Calculated properties

Formula & Symmetry & Case & Functional & Remark & Result \\
\hline
NbVS2Se2 & - & atomically thin sheet & PW91 & doubtful & net magnetic moment μ 0.21 μB/atom \\
FeCoB2 (010) surface & Pmc2_1 & slab thickness = 3.9 Å & DFT-PBEsol & - & nearest-neighbor distance averaged over all atoms 1.858 Å; film thickness t from the outermost nuclear positions 2.779 Å; shortest interatomic distance d_min 1.690 Å \\
Sn2GeSe6 & C2/m & neutral Ge-on-Sn antisite, 27-atom cell, from the pure elements & PBEsol+D3 & doubtful: it includes the strain energy of another functional's geometry & defect formation energy 0.75 eV \\
hafnium diboride & P-3m1 & Y substituting for Hf, 1/18 substitution & PET-MAD-S 1.6 (machine-learned potential) & - & substitution energy 1.56 eV \\